Computed values

ordered Na₂S₀.₅Se₀.₅ (P4/mmm) (biaxially strained by +2% in the (001) plane, cell otherwise fixed) was studied in PET-MAD-S 1.6 (machine-learned potential), where its lowest optical phonon at the zone centre (negative if imaginary) equals 108.8 cm⁻¹.